WO2Cl2, substitutional sulfur on the chlorine site (SCl) in a sheet, 25% S
functional: TASK
remark: doubtful
ionization energy: 7.6 eV

trigonal ordered GaTe0.5S0.5 (P-3m1), freestanding sheet, 4 layers
functional: r²SCAN+D3(BJ)
ionization energy: 5.5 eV

monoclinic CsAsF4 (C2), (100) face, 11.4 Å film
functional: WC
ionization energy: 6.9 eV

monoclinic In2SnBr2I2 (C2/m), (001) face, 15.0 Å film
functional: DFT-HSE06
ionization energy: 5.1 eV

trigonal CsRhSe2 (P-3m1), (11-20) face, 9.7 Å film
functional: r²SCAN+D3(BJ)-ATM
ionization energy: 3.1 eV

monoclinic ordered PbS0.25Se0.75 (C2/m), (010) face, 4.3 Å film
functional: DFT-HSE06
ionization energy: 5.2 eV

La2PdO2 (I4/mmm), (100) surface, 3.9 Å film
functional: DFT-HSE06
ionization energy: 3.7 eV

LaAt3, freestanding sheet
functional: SOGGA
ionization energy: 5.4 eV

monoclinic YbH2O2Cl (P2_1/m), (010) face, 3.5 Å film
functional: DFT-HSE06
ionization energy: 7.2 eV

Ge2SnF8 (C2/m), sheet, 1 layer
functional: DFT-HSE06
ionization energy: 7.8 eV

tetragonal ordered Ge0.8Si0.2 (I4_1/amd), (001) face, 14.0 Å film, hydrogen-capped
functional: DFT-r2SCAN
ionization energy: 4.7 eV

SrGe2As2, sheet
functional: mBEEF
ionization energy: 4.9 eV

KClF2 (R-3m), (11-20) surface, 6.5 Å film
functional: DFT-HSE06
ionization energy: 7.3 eV

hexagonal CsVCl3, (10-10) face, 12.4 Å film
functional: HISS
remark: not the ground state
ionization energy: 5.1 eV

CrS2 (R3m), sheet, 3 layers
functional: r²SCAN+D3(BJ)
remark: doubtful
ionization energy: 5.7 eV

hexagonal LiBa2CuP2 (P-6m2), (11-20) face, 6.4 Å film
functional: HLE16
ionization energy: 3.4 eV

orthorhombic ordered Si0.5Ge0.25Sn0.25 (Ama2), (100) face, 6.0 Å film, hydrogen-capped
functional: DFT-r2SCAN
ionization energy: 4.9 eV

PdTeO3 (P21/m), sheet, 1 layer
functional: DFT-r2SCAN
ionization energy: 4.8 eV

CaPb2Br6, S substituting for Br (next to 3 Pb) in a sheet, 1 in 18
functional: DFT-r2SCAN
ionization energy: 7.0 eV

tetragonal Cs5AuBr4 (I4/mmm), (001) face, 18.0 Å film
functional: DFT-HSE06
ionization energy: 4.9 eV

monoclinic ordered InAs0.2Sb0.8 (Cm), (010) face, 4.6 Å film
functional: DFT-PBEsol
ionization energy: 4.9 eV

rhombohedral BaZrP2 (R-3m), (11-20) face, 3.9 Å film
functional: DFT-PBEsol
ionization energy: 3.9 eV

monoclinic ordered In0.4Al0.6P (C2), (100) face, 8.9 Å film
functional: HSEsol
ionization energy: 5.0 eV

hexagonal RaO (P6_3/mmc), (11-20) face, 11.6 Å film
functional: DFT-PBEsol
ionization energy: 2.1 eV

PbSbO2I, film with its surfaces parallel to the (110) planes, about 11 Å thick (on the ordered crystal's own axes), with Cl for the outermost I
functional: DFT (LDA)
ionization energy: 6.0 eV

tetragonal ordered Rb2S0.5Se0.5 (P4/mmm), (101) face, 13.5 Å film
functional: HISS
ionization energy: 3.7 eV

monoclinic ordered Zr0.5Ti0.5S2 (P2/m), freestanding sheet, 1 layer
functional: r²SCAN+D3(BJ)
ionization energy: 6.4 eV

tetragonal Cs2MgCl4 (I4/mmm), (100) face, 12.6 Å film
functional: DFT-HSE06
ionization energy: 6.6 eV

monoclinic Ge5Si (C2/m), (110) face, 7.6 Å film, hydrogen-capped
functional: DFT-PBEsol
ionization energy: 4.8 eV

Pt3TiTeSe7 (Cm), sheet, 2 layers
functional: optB88-vdW
remark: doubtful
ionization energy: 5.4 eV

BiGaSe3 (P21/m), (110) surface, 13.9 Å film
functional: DFT-HSE06
ionization energy: 6.2 eV

BaMnF4 (Cmc21), (010) surface, 15.1 Å film
functional: HSEsol
remark: not the ground state
ionization energy: 5.7 eV